Simulation summary

* cristobalite-type phosphorus oxynitride [I212121]: diffusion Monte Carlo on cohesion (with LDA's fixed nodes) DMC cohesive energy 4.95 eV atom⁻¹